First-principles data

| Compound | Symmetry | Case | Method | Remark | Effective mass of electrons [m₀] | experiment |
|---|---|---|---|---|---|---|
| C₁₆H₁₄IN₃S₂ | P1 | - | HSE06+D3(BJ) | - | 3.37 | - |
| Y₂H₂FBr₃ | P3m1 | - | MVS | - | 3.23 | - |
| InSiGe2C3N | Pm | on the lattice of GaSiGe2C3N | DFT-r2SCAN | - | 0.37 | - |
| potassium tetrathioarsenate (K₃AsS₄) | I4̄3m | same cell size and shape as Rb₃AsS₄ | r2SCAN+D3(BJ)-ATM | - | 0.94 | - |
| lithium indate (LiInO₂) | R3̄m | - | DFT-r2SCAN | - | 0.34 | - |
| Li₄OBr₂ | I4/mmm | biaxial ε∥ = +2%, (110) plane | DFT-HSE06 | - | 0.42 | - |
| half-Heusler TiPtGe | - | - | TASK | - | 0.59 | - |
| orthorhombic beryllium silicon nitride | - | biaxial ε∥ = -1.5%, (010) plane | DFT-r2SCAN | - | 0.47 | - |
| AgAlZrSe₄ | I4̄ | - | DFT-HSE06 | - | 0.76 | - |
| Sr2AlNbO6 | Fm-3m | - | DFT-HSE06 | - | 0.87 | - |
| silver tetracyanoborate (AgBC₄N₄) | P4̄3m | uniaxially strained by -0.8% along [001] | DFT-PBEsol | - | 2.77 | - |
| B2SbAs | Cm | - | DFT-r2SCAN | - | 0.29 | - |
| α-B | R-3m | - | DFT (LDA) | - | 1.68 | B (β-rhombohedral, R-3m): electron mass 4.5 m_e |
| SrPb₂SnTe₃S | Pm | - | DFT-r2SCAN | - | 0.34 | - |
| dicalcium stannate (Ca₂SnO₄) | I4/mmm | - | DFT-PBEsol | - | 0.37 | - |
| rhombohedral BiAlO₃ | R3c | uniaxially strained by +1.2% along [112̄0] | DFT-r2SCAN | - | 0.37 | - |
| RbAgSiBr₆ | P312 | - | rMS-RPBEl | - | 0.97 | - |
| ordered YCuSe₀.₇₅S₀.₂₅Te | Pm | - | DFT-PBEsol | - | 0.63 | - |
| ScHSSe | Cmc2₁ | (010) plane strained biaxially by +3%, remaining dimensions unchanged | HSE06+D3(BJ) | - | 1.05 | - |
| Bi2Sb2S3Te3 | P2/m | - | r2SCAN+D3(BJ) | doubtful: the gap is so narrow that the bands may be inverted | 0.13 | - |
| ordered AlP₀.₅As₀.₅ | P1 | - | mBJ | - | 0.35 | - |
| CsO₂I | C2/c | - | DFT-PBEsol | doubtful | 1.71 | - |
| Se₂Te | C2 | - | GLLB-SC | - | 0.15 | - |
| tetrabromogermane (GeBr₄) | I4̄2m | under an applied pressure of 4.5 GPa | r2SCAN+D3(BJ)-ATM | - | 0.71 | - |